First-principles data

BaSrCaFeO$_6$ (P4$_2$/mmc, no. 131) | HSE06 (remark: doubtful: it includes the strain energy of another functional's geometry) | formation energy -2.04 eV/atom
VW (Cmmm, no. 65) | r²SCAN | lattice constant a 3.080 Å | lattice constant b 4.442 Å | lattice constant c 4.266 Å | density 13.36 g/cm³ | mean distance to the nearest neighbour 2.631 Å | shortest distance from W to another atom 2.631 Å
GeCO$_4$ (I-4, no. 82) | CAM-B3LYP | onset of strong absorption (10 per μm) 10.93 eV | reflectance at 589 nm 4.733 % | refractive index at 589 nm 1.556 | extinction coefficient at 589 nm 0.000 | refractive index at 193 nm 1.632 | extinction coefficient at 193 nm 0.000
TiNb$_3$Pd$_{12}$ (P-3m1, no. 164) | HSE03 | calculated band gap 0.00 eV